Computed values

| compound | symmetry | case | method | result |
|---|---|---|---|---|
| TaWMoAs3 | #146 | - | LAK | formation energy -0.15 eV per atom |
| Au2HgSiSe4 | #121 | - | r2SCAN+D3(BJ) | volume 25.3 Å³ per atom |
| YAg4Al | F-43m | - | DFT (PBEsol) | bulk modulus 103 GPa |
| Sc3InN4 | Cmmm | +1.5% biaxial strain in the (001) plane | TASK | computed smallest direct gap 1.559 eV |